Simulation summary

formula, space group, theory, ω_p [eV], √⟨v_F²⟩ [×10⁵ m/s], ρλ [×10⁻¹⁶ Ω m²], smallest intraband plasma frequency [eV], largest intraband plasma frequency [eV], product of bulk resistivity and mean free path (ρ_0λ) along the optimal axis [×10⁻¹⁶ Ω m²]
CaFe₂Al₂B, "P4/mmm, no. 123", DFT-r2SCAN, 2.83, 3.23, 20.9, 2.19, 3.10, 18.3
La2Pt4AgP3, P-4m2, DFT-r2SCAN, 3.47, 4.03, 18.5, 2.37, 3.90, 15.2
RbCuMnS₃, "P2₁/m, no. 11", DFT-r2SCAN, 1.25, 2.08, 75.7, 0.38, 2.03, 30.6
W3Si4, I4/mmm, DFT-r2SCAN, 2.77, 5.33, 35.5, 2.65, 2.99, 28.9
K2CePaSe4, P2/m, r2SCAN+rVV10, 0.88, 1.74, 117, 0.76, 1.01, 84.8
Y₂PdIn, "P4/mmm, no. 123", DFT-r2SCAN, 4.38, 6.01, 16.0, 4.30, 4.54, 14.0
CuPdSe₄, "C2/m, no. 12", DFT-r2SCAN, 4.67, 6.66, 15.7, 3.23, 5.34, 12.5
Zr₄InGeC₂, "P-6m2, no. 187", DFT-r2SCAN, 3.80, 5.34, 18.9, 2.70, 4.25, 15.9
LaRhPtGa₂, "P4/nmm, no. 129", DFT-r2SCAN, 3.84, 4.99, 17.9, 2.75, 4.29, 14.5
Y₃Co₄B₄C₃, "I4/mmm, no. 139", DFT-r2SCAN, 3.25, 3.31, 16.9, 1.50, 3.84, 12.2
Sc₂Ru₅GeSi₂, "P4/mbm, no. 127", DFT-r2SCAN, 3.41, 3.84, 18.6, 2.65, 4.56, 11.1
BaCaGa₂, "Cmcm, no. 63", DFT-r2SCAN, 1.44, 3.36, 84.0, 0.96, 1.68, 63.8
SrCaLa₂Co, "P4/mmm, no. 123", DFT-r2SCAN, 2.44, 3.34, 29.5, 2.26, 2.53, 28.0
TmCd₃, "Cmcm, no. 63", DFT-r2SCAN, 4.86, 7.17, 15.9, 3.94, 5.67, 11.5
LaCo2GaC, Cmcm, DFT-r2SCAN, 2.12, 1.98, 24.6, 1.78, 2.55, 18.9
Sm2Zn17, P63/mmc, DFT-r2SCAN, 3.96, 6.48, 21.8, 3.87, 4.13, 20.4